Computed values

* InSnTe₂ (P4/mmm): r2SCAN lowest optical phonon frequency at Γ (imaginary shown as negative) 35.14 cm⁻¹
* CCu₂N₂ (I4/mmm), -2.25% isotropic strain within the (100) plane: MACE-MPA-0 (machine-learned potential) lowest optical phonon frequency at Γ (imaginary shown as negative) -145.2 cm⁻¹